| compound | space group | functional | remark | result | experiment |
|---|---|---|---|---|---|
| MoPdTe4 | P21/c, #14 | SevenNet-0 (machine-learned potential) | - | average volume per atom 24.9 Å³/atom | - |
| CrCo4Ga3 | Pmmm | r2SCAN meta-GGA | doubtful | net spin moment 0.50 μB per atom | CoCr0.25Ga0.75 (alloy): saturation moment per atom 0.35 μB (0 K, quenched, bulk magnetic measurements) |
| AgBiF4 | Pmn21, #31 | PBE0@PBE | - | computed band gap E_g 4.84 eV | - |
| Cd2TaN3 | C2/m, #12 | GGA-PBEsol | doubtful | average electron effective mass 0.65 m₀ | - |